Calculated properties

- BGaIn₂Sb₄ (#121): r²SCAN bulk elastic modulus 54 GPa
- Mo3W3Sn2 (R-3): SevenNet-l3i5 (machine-learned potential) bulk elastic modulus 204 GPa
- Pb₂SnS₃ (lead tin sulfide) (#71), starting from the Immm structure: LDA bulk elastic modulus 65 GPa
- intermetallic ZnPd₂In (#225): GGA-PBEsol bulk elastic modulus 152 GPa
- intermetallic K₂CdPb (#63): optB88-vdW bulk elastic modulus 16 GPa
- NiTa₂O₆ (nickel tantalate) (#65): MACE-MPA-0 (machine-learned potential) (remark: not the ground state) bulk elastic modulus 186 GPa
- ordered Al₀.₈Ga₀.₂P₀.₆As₀.₄ (#8): GFN1-xTB (tight binding) bulk elastic modulus 67 GPa
- intermetallic Ca₂NiZn₂ (#71): PET-OMat-S (machine-learned potential) bulk elastic modulus 45 GPa